First-principles data

compound  system  theory  remark  result
Si_C near the SiO₂/4H-SiC polar-face interfaces (model 3)  distance 3.0 Å into the 4H-SiC layer from interface 2, 4H-SiC C-face (0001̄) / SiO₂, site with 4 bonds to Si  HSE06  one site in one model  net spin moment (charge state -1) 1 μB; length of the Si atom's shortest bond, to Si (charge state -1) 2.154 Å; intrinsic atomic orbital (IAO) charge of the Si atom (charge state -1) -0.21 e; largest Hirshfeld spin of one atom, on C (charge state -1) 0.48 μB
C on O's site with added F near the interface of amorphous SiO₂ on amorphous InGaZnO₄ (model 2)  1.9 Å deep in a-InGaZnO₄, measured from interface 1  HSE06  one site in one model  net spin moment (charge state +3) 0.00 μB
Si on Hf's site near the interface of monoclinic HfO2(001) on amorphous SiO2  1.3 Å into monoclinic HfO₂ from interface 1, site bonded to 7 O  HSE06  one site in one model  net spin moment (charge state +2) 0.00 μB; length of the Si atom's shortest bond, to O (charge state +2) 1.692 Å; intrinsic atomic orbital (IAO) charge of the Si atom (charge state +2) 1.68 e
a Ga dangling bond (backed by three N) with added OH near the interface of Si3N4 on the polar faces of Al0.25Ga0.75N  0.6 Å into the Al0.25Ga0.75N from interface 1, the metal face, (0001), of Al0.25Ga0.75N against Si3N4  HSE06  one site in one model; the passivant also bonds to other atoms; its depth differs with its charge  net spin moment (charge state +2) 0.00 μB